First-principles data

the reaction Al(C2H5)2* + TiCl4* → Al(C2H5)2Cl* + TiCl3* on Al-terminated Al3Ti(110) by RPBE//rev-vdW-DF2 (remark: this method puts whole depositions too far uphill) → reaction energy at infinite separation of the adsorbed species 0.32 eV
reaction Ni(iPr-amd)2* → Ni(iPr-amd)* + iPr-amd* on Ni-terminated δ-Ni2Si(100) (axes b < a < c), iPr-amd: N,N'-diisopropylacetamidinate by RPBE//rev-vdW-DF2 (remark: this method puts whole depositions too far uphill) → reaction energy at infinite separation of the adsorbed species -1.78 eV
CH2NH2* → CH2NH* + H* on Al/Rh-terminated RhAl(110) by r²SCAN+rVV10//rev-vdW-DF2 (remark: not checked against measurements) → reaction energy at infinite separation of the adsorbed species -0.13 eV
(NH2 + H)/Si(100)-(2×1) at one pair per dimer with all NH2 along the same edge of the row, reaction N-H* + MgCp2 → N-Mg(C5H5)* + CpH (first ligand exchange), lateral cell size 1.18 nm² by HSE06-D3(BJ)//r²SCAN+rVV10 (remark: not checked against measurements) → final-state energy with the by-product desorbed, referenced to the isolated reactants -0.14 eV, relative energy of the adsorbed product state before desorption (separated reactants = 0) -0.56 eV, desorption energy of the gaseous byproduct 0.42 eV
the reaction CFCCHC(CF2)O* → CF2CCHCCF* + O* on Al-terminated θ-CuAl2(001) by RPBE//rev-vdW-DF2 (remark: not checked against measurements) → reaction energy at infinite separation of the adsorbed species -1.14 eV
amorphous Ta2O5 with 4.7 OH per 100 Å² of surface, reaction Ru(PhEt)(Et-chd) → Ru(PhEt)* + Et-chd (Ru(PhEt)(Et-chd) = (1-ethyl-1,4-cyclohexadiene)(ethylbenzene)ruthenium), slab cell with a surface area of 1.27 nm² by rev-vdW-DF2//r²SCAN+rVV10 (remark: not checked against measurements; one patch of a glass that a learned potential made; the slab has a lower form) → reaction energy before product desorption, relative to the separated reactants 0.62 eV, ΔEr for non-interacting reactants going to non-interacting products 0.97 eV, desorption energy E_des of the gas-phase product 0.35 eV
surface step Al(C2H5)* + H* → Al* + C2H6* on the Al/Ni-terminated NiAl(110) surface by r²SCAN+rVV10//rev-vdW-DF2 (remark: this method puts whole depositions too far uphill) → reaction energy at infinite separation of the adsorbed species 0.88 eV
conversion of adsorbed CH3C(CH3)O and adsorbed oxygen into adsorbed CH3C(CH2)O and adsorbed OH on Ru(0001) by optB88-vdW//rev-vdW-DF2 (remark: not checked against measurements) → reaction energy at infinite separation of the adsorbed species 0.21 eV